We ran MACE-MPA-0 (machine-learned potential) on Sn3SSe2 (space group #164) (in the Pb3SSe2 lattice) and found that its shear modulus (Hill average) is 19.33 GPa, its Young's modulus (Hill average) is 48.56 GPa, its elastic constant C11 is 56.70 GPa, its elastic constant C12 is 18.57 GPa, its elastic constant C13 is 23.74 GPa and its elastic constant C33 is 53.05 GPa. We ran LDA on Li2AuBi (space group Fm-3m) and found that its density is 10.34 g/cm³, its mean distance to the nearest neighbour is 2.798 Å, its lattice constant a is 6.462 Å and its mean distance from the Au site to its 8 nearest neighbours is 2.798 Å.